Calculated properties

According to revTPSS, Mo3RuIrPt [Amm2] has a calculated band gap of 0.0 eV.
At the r²SCAN+D3(BJ) level, Nb2ZrSe6 [C2/m] shows a formation energy of -1.1 eV per atom.
According to rSCAN, MgZnW2O8 [P2] has a mean electron effective mass of 1.73 electron masses.
According to RPA@r²SCAN, A15 Ta3Au [Pm-3n] (remark: doubtful: it includes the strain energy of another functional's geometry) has a formation energy of 0.0 eV per atom.
At the PET-OMat-S (machine-learned potential) level, Pb2ZnS3 [Immm] shows a lowest optical phonon at the zone centre (negative if imaginary) of -126.2 cm⁻¹.
According to DFT-LDA, Ga7AlTe3Se5 [P3m1] (at 8 gigapascals) (remark: doubtful: the gap is so narrow that the bands may be crossed or inverted) has a calculated band gap of 0.1 eV.
According to MS-B86bl, IrCu [Pm-3m] has a net magnetic moment of 0.3 μB per atom.
According to SevenNet-0 (machine-learned potential), LiLa2NbO6 [P21/c] (+1.2% biaxial strain in the (001) plane) has an energy relative to the unstrained cell of 1.672 meV/atom and a mean in-plane stress, positive in tension of 1.656 GPa.
At the HSE06 hybrid DFT level, Cs2NaInBr6 [Fm-3m] shows a calculated band gap of 3.1 eV.
According to HSE06 hybrid DFT, HgCN2 [R-3m] has a calculated band gap of 1.8 eV.
According to PET-OMat-S (machine-learned potential), Fe4PtPd3 [P4/mmm] (remark: without LO-TO splitting) has a highest zone-center phonon frequency of 243 cm⁻¹.
At the rev-vdW-DF2 level, Nb3VSe10 [Pm] (+2% biaxial strain in the (001) plane) shows a volume of 26 Å³ per atom.
According to HISS, Pt7Al [Fm-3m] (at the lattice parameters of Hg7Al) has a density of states within about 0.2 eV of the Fermi level of 1.201 states/eV per atom.
At the DFT (PBEsol) level, Ir3Fe3Pd [Cmcm] shows a volume of 13 Å³ per atom.
According to DFT (PBEsol), Nb7Sn [I4/mmm] (-1.2% biaxial strain in the (110) plane) has a density of states within about 0.2 eV of the Fermi level of 1.154 states/eV per atom, an energy relative to the unstrained cell of 3.547 meV/atom and a mean in-plane stress, positive in tension of -2.495 GPa.
According to MS-PBEl, MnIn12 [Im-3] has a reflectance at 589 nm of 85.84 %, a refractive index at 589 nm of 1.471, an extinction coefficient at 589 nm of 5.954, a refractive index at 193 nm of 0.198 and an extinction coefficient at 193 nm of 1.840.